DFT results

| compound | space group | functional | result |
|---|---|---|---|
| Cu11Y6O24 | P-1 | r2SCAN+U | calculated band gap including spin-orbit coupling 0.51 eV |
| TiZr3Ba4O12 | P4/mmm | DFT-HSE06 | calculated band gap including spin-orbit coupling 3.37 eV; mass density 6.20 g/cm3; formation energy with respect to competing phases 13 meV atom⁻¹ |